DFT results

formula, space group, case, measured, functional, calculated E_gap [eV]
La3GeSe2, C2/m, -, -, DFT (r2SCAN), 0.00
SnSi₂, Imm2, -, -, r2SCANh, 0.86
V3In, Pm-3n, on the lattice of Ta3In, "unstrained V3In (A15, Pm-3n): band gap = 0 eV (a metal, no gap)", hybrid DFT (HSE06), 0.00
delta-Al₃Ni₂, -, -, -, hybrid DFT (HSE06), 0.00